{"compound": "ZnSb2", "space_group": "I41/amd", "method": "r2SCAN meta-GGA", "formation energy per atom [eV per atom]": -0.08}
{"compound": "rhombohedral AlNdO3", "method": "r2SCAN+rVV10", "formation energy per atom [eV per atom]": -3.66, "expt.": "formation enthalpy = -1794.1 kJ/mol (perovskite, 298 K)"}
{"compound": "Ba3Rh", "space_group": "P-31m", "method": "r2SCAN+rVV10", "formation energy per atom [eV per atom]": -0.18}
{"compound": "Ba2HfS4", "space_group": "I4/mmm", "method": "r2SCAN+rVV10", "formation energy per atom [eV per atom]": -2.26}
{"compound": "MoAlO3", "space_group": "P-31m", "method": "r2SCAN meta-GGA", "formation energy per atom [eV per atom]": -2.33}
{"compound": "TiFeTe", "space_group": "F-43m", "method": "r2SCAN meta-GGA", "formation energy per atom [eV per atom]": -0.41}
{"compound": "Tm2O3", "space_group": "R-3c", "method": "r2SCAN meta-GGA", "formation energy per atom [eV per atom]": -3.97, "expt.": "Tm2O3 (cubic, Ia-3): formation enthalpy = -1888.7 kJ/mol, or -3.915 eV/atom (298 K)"}
{"compound": "rutile PbO2", "method": "r2SCAN meta-GGA", "formation energy per atom [eV per atom]": -0.96, "expt.": "formation enthalpy = -270.1 kJ/mol (298 K)"}
{"compound": "RaPo", "space_group": "Pm-3m", "method": "DFT (PBEsol)", "formation energy per atom [eV per atom]": -1.35}
{"compound": "Mg3Pt2H2", "space_group": "I4/mmm", "method": "r2SCAN meta-GGA", "formation energy per atom [eV per atom]": -0.53}
{"compound": "Nb2Fe2Pb3BaO12", "space_group": "P42nm", "method": "r2SCAN meta-GGA", "formation energy per atom [eV per atom]": -2.18}
{"compound": "LiIrSn4", "space_group": "I4/mcm", "method": "r2SCAN+rVV10", "formation energy per atom [eV per atom]": -0.31}
{"compound": "Fe3CsTe3", "space_group": "P-3", "method": "r2SCAN meta-GGA", "formation energy per atom [eV per atom]": -0.38}
{"compound": "AlCsO2", "space_group": "I4/mmm", "method": "r2SCAN0", "formation energy per atom [eV per atom]": -2.73}
{"compound": "MnCoPb2O6", "space_group": "R3", "method": "r2SCAN+U", "formation energy per atom [eV per atom]": -1.35}
{"compound": "TcLu6O12", "space_group": "R-3", "method": "r2SCAN meta-GGA", "formation energy per atom [eV per atom]": -3.36}